First-principles data

With HSE12s, we obtain for phosphorus replacing nitrogen (P_N) (site 1 of 2) in Sc5N4 in R-3m (doped with 6.25% phosphorus) a density of states within about 0.4 eV of the Fermi level of 0.292 states/eV per atom.